{"compound": "InAl3O6", "space_group": "R32", "system": "-2% biaxial strain in the (0001) plane", "method": "PBEsol", "energy relative to the unstrained cell [meV/atom]": 12.47, "mean in-plane stress, positive in tension [GPa]": -10.55}
{"compound": "PbSnNb2O6", "space_group": "P4/mmm, No. 123", "system": "biaxially strained by +1.6% in the (100) plane", "method": "PBEsol", "remark": "doubtful", "energy relative to the unstrained cell [meV/atom]": 7.382}
{"compound": "tetragonal La2CoO4", "space_group": "I4/mmm", "system": "+2% biaxial strain in the (110) plane, other dimensions held", "method": "MACE-MPA-0 (machine-learned potential)", "energy relative to the unstrained cell [meV/atom]": 10.42, "mean in-plane stress, positive in tension [GPa]": 5.808}
{"compound": "lautite (CuAsS)", "space_group": "Pnma, No. 62", "system": "biaxially strained by -1% in the (001) plane", "method": "PET-OMAD-S (machine-learned potential)", "energy relative to the unstrained cell [meV/atom]": 0.985, "mean in-plane stress, positive in tension [GPa]": -0.837}
{"compound": "double perovskite Ca2FeMoO6", "system": "biaxially strained by -3% in the (010) plane", "method": "PET-MAD-S 1.6 (machine-learned potential)", "energy relative to the unstrained cell [meV/atom]": 19.80, "mean in-plane stress, positive in tension [GPa]": -10.23}
{"compound": "GeSi7", "space_group": "P-43m, No. 215", "system": "-2.25% (001) biaxial strain, out-of-plane dimension fixed", "method": "PET-OMat-S (machine-learned potential)", "energy relative to the unstrained cell [meV/atom]": 13.43, "mean in-plane stress, positive in tension [GPa]": -4.811}
{"compound": "Ru2Co2NiSi10", "space_group": "Cm", "system": "+1% biaxial strain in the (001) plane", "method": "MACE-MPA-0 (machine-learned potential)", "energy relative to the unstrained cell [meV/atom]": 1.719, "mean in-plane stress, positive in tension [GPa]": 1.977}
{"compound": "W2Se3S", "system": "atomically thin sheet, +2% in-plane biaxial strain", "method": "Stillinger-Weber (force field)", "energy relative to the unstrained cell [meV/atom]": 11.21, "mean in-plane stress, positive in tension [N/m]": 2.825}